Computed values

Formula, Space group, Case, Theory, Remark, Result
tetragonal NaAcPb2S4, #139, -, PBEsol, doubtful, mean high-frequency relative permittivity 10.93; long-wavelength index of refraction (isotropic average) 3.306
AgGeSiP3, Cm, -, PET-OMAD-S (machine-learned potential), -, polycrystalline shear modulus in the Voigt-Reuss-Hill approximation 36.80 GPa; polycrystalline Young's modulus (Hill) 96.54 GPa; νH 0.312; polycrystalline longitudinal sound velocity 5.652 km s⁻¹; polycrystalline transverse sound velocity 2.957 km s⁻¹; θD from elastic constants 363.9 K
tetragonal Na2LiTaS4, #111, +1% strain applied along the [100] axis, PBEsol, without LO-TO splitting, highest phonon wavenumber at q = 0 (without LO–TO splitting) 442 1/cm
tetragonal HfPdNi2Ge2, #99, "under biaxial strain of +3% in the (001) plane, other dimensions fixed", PET-OMat-S (machine-learned potential), -, ΔE vs. the undeformed cell 23.22 meV per atom; ⟨σ∥⟩ (tension positive) 7.607 GPa
orthorhombic ScLu2TaO7, #63, -, PBEsol, -, compression modulus 176 GPa
orthorhombic SrCaPd2O6, #38, -, LDA, -, hole effective mass (harmonic mean over directions) 2.071 mₑ; ΔH_mix relative to CaPdO3 (Cmcm) and SrPdO3 (Cmcm) 7.423 meV per atom
monoclinic MgHg2S3, #9, -, PBEsol, -, atomic volume 24.3 Å3/atom
monoclinic Li2HgSnSSe3, #8, -, PBEsol, -, ΔHf -0.69 eV/atom